{"compound": "B3GaP4", "space_group": "Amm2", "method": "PET-MAD-S 1.6 (machine-learned potential)", "longitudinal speed of sound in a polycrystal [km/s]": 8.545, "transverse speed of sound in a polycrystal [km/s]": 5.014, "elastic Debye temperature [K]": 680.0}
{"compound": "As4SSc5", "space_group": "I4/m", "system": "Sb substituting for As (Sb(As)), 1 in 16", "method": "GGA-PBEsol", "substitution energy [eV]": 1.25}
{"compound": "In2PSb", "space_group": "Amm2", "method": "HSE", "calculated band gap [eV]": 0.00}
{"compound": "GeLa2MgO6", "space_group": "R-3", "system": "Si substituting for Ge (Si(Ge)), 1 in 4", "method": "r²SCAN", "substitution energy [eV]": -3.13}
{"compound": "As6In7P", "space_group": "P1", "system": "Si substituting for As (Si(As)) (site 2 of 6), 1 in 12", "method": "GGA-PBEsol", "substitution energy [eV]": 1.43}
{"compound": "Ag3Pt (311) surface", "space_group": "Pm-3m", "system": "4.8 Å film", "method": "r²SCAN", "remark": "doubtful", "density of states within about 0.2 eV of the Fermi level [states/eV per atom]": 0.313}
{"compound": "PdSi2Ti2", "space_group": "P4/mbm", "method": "LDA", "density of states within about 0.4 eV of the Fermi level [states/eV per atom]": 0.607}
{"compound": "Ba3Ge4 (010) surface", "space_group": "Immm", "system": "7.5 Å film", "method": "HISS", "calculated band gap [eV]": 0.00}
{"compound": "As2InK2Li (110) surface", "space_group": "Cmce", "system": "4.9 Å film", "method": "r²SCAN", "electron affinity [eV]": 2.45}
{"compound": "IrTaZn2 (110) surface", "space_group": "F-43m", "system": "8.7 Å film", "method": "MGGAC", "calculated band gap [eV]": 0.00}
{"compound": "AlCOY (11-20) surface", "space_group": "P6_3mc", "system": "8.6 Å film", "method": "HSE", "surface energy [J/m²]": 1.76}
{"compound": "BiLuO4", "space_group": "I4_1/a", "method": "r²SCAN", "volume [Å³ per atom]": 12.7}
{"compound": "Rb3TaSe2Po2", "space_group": "Fmm2", "method": "HSE", "lattice constant a [Å]": 11.58, "lattice constant b [Å]": 13.06, "lattice constant c [Å]": 9.033, "density [g/cm³]": 4.926, "mean distance to the nearest neighbour [Å]": 2.877, "shortest distance between two atoms [Å]": 2.370}
{"compound": "La2AgGa2", "space_group": "P4/mbm", "system": "(100) surface, 7.1 Å film", "method": "GGA-PBEsol", "density of states within about 0.2 eV of the Fermi level [states/eV per atom]": 1.117}
{"compound": "Ni4Rh3", "system": "(001)-oriented film, about 12 Å thick ({100} on the underlying cubic axes), with Ir for the outermost Rh", "method": "GGA-PBEsol", "spin polarisation near the Fermi level [%]": -19.59}
{"compound": "In3Ga3P4As2", "space_group": "Pmm2", "system": "neutral P-on-As antisite (next to 4 In), 24-atom cell", "method": "HSE", "calculated widest gap near the Fermi level [eV]": 1.349, "calculated gap between filled and empty levels [eV]": 1.349}
{"compound": "GaPO2S2", "space_group": "P1", "method": "HSE", "lattice constant a [Å]": 5.155, "lattice constant b [Å]": 5.401, "lattice constant c [Å]": 5.462}
{"compound": "AgGa2Sc8 (110) surface", "space_group": "C2/m", "system": "4.4 Å film", "method": "HSE", "density of states within about 0.2 eV of the Fermi level [states/eV per atom]": 0.774}
{"compound": "Cr3Nb2Si", "space_group": "P6_3/mmc", "method": "PET-OMat-S (machine-learned potential)", "elastic constant C44 [GPa]": 96.93, "Poisson's ratio (Hill average)": 0.295}
{"compound": "Ba4H4SeTe", "space_group": "Cmmm", "method": "r²SCAN", "remark": "doubtful", "hole mass (harmonic mean over directions) [m_e]": 1.753}
{"compound": "V3B2", "space_group": "P4/mbm", "system": "Ge substituting for V (12-fold site), 1 in 18", "method": "r²SCAN", "density of states within about 0.4 eV of the Fermi level [states/eV per atom]": 0.373}
{"compound": "P4Ru6Y", "space_group": "P-6m2", "system": "neutral Ru antisite on the P site (Ru(P)) (9-fold site), 33-atom cell", "method": "HSEsol", "remark": "doubtful: the average over energy may be far from the value at the Fermi level itself, and can even change the other way", "density of states within about 0.4 eV of the Fermi level [states/eV per atom]": 0.306}
{"compound": "AsNi2Sn (001) surface", "space_group": "Pmmn", "system": "6.5 Å film", "method": "mBEEF", "remark": "doubtful", "work function [eV]": 4.09}
{"compound": "B4Fe3", "space_group": "Immm", "method": "PET-OMat-S (machine-learned potential)", "remark": "without LO-TO splitting", "highest zone-center phonon frequency [cm⁻¹]": 903}
{"compound": "AlHfPd6", "space_group": "P4/mmm", "system": "neutral Al vacancy (V(Al)), 32-atom cell, from the pure elements", "method": "r²SCAN", "formation energy [eV]": 3.71}
{"compound": "Hf5N4Ti2Zr", "space_group": "P1", "system": "neutral Hf antisite on the Ti site (Hf(Ti)), 36-atom cell", "method": "r²SCAN", "mean outward shift of the defect site's first shell of neighbours [Å]": 0.059, "largest shift of a host atom [Å]": 0.079}
{"compound": "V2Ir9Cu", "space_group": "P4/mmm", "system": "neutral Ir vacancy (site 4 of 4), 48-atom cell, from the pure elements", "method": "optB86b-vdW", "remark": "doubtful: it includes the strain energy of another functional's geometry", "formation energy [eV]": 2.25}
{"compound": "Ti6C2O", "space_group": "P42/mnm", "system": "(001) surface, 9.2 Å film", "method": "GGA-PBEsol", "work function [eV]": 3.28}
{"compound": "BaSr3Pd", "space_group": "Pm-3m", "method": "r²SCAN", "lattice constant a [Å]": 6.154}
{"compound": "benitoite-type BaO9Si4", "system": "In substituting for Si (In(Si)) (6-fold site), 1 in 8", "method": "vdW-DF-cx", "substitution energy [eV]": 5.86}
{"compound": "BiInSb2Se6", "space_group": "Cm", "system": "two-dimensional crystal, 1 layer", "method": "LDA", "mean electron effective mass [electron masses]": 0.15}
{"compound": "HfZrAg", "space_group": "I4mm", "system": "(110) surface, 11.3 Å film", "method": "r²SCAN+SOC", "remark": "doubtful: it includes the strain energy of another functional's geometry", "surface energy [J/m²]": 1.96}